amorphous Ta₂O₅ with 4.7 OH/nm², reaction O-AlMe(OiPr)* + H2O → O-Al(OH)(OiPr)* + CH4 (co-reactant's ligand exchange; following O-H* + AlMe2(OiPr) → O-AlMe(OiPr)* + CH4; the grafted Al is bonded to one O and one OH of the surface), in-plane supercell area 1.27 nm² by r2SCAN+rVV10 (remark: one patch of a glass that a learned potential made) -> Al–O distance for the bond formed in the reaction, in the product 1.78 Å, H–O distance for the bond formed in the reaction, in the product 1.03 Å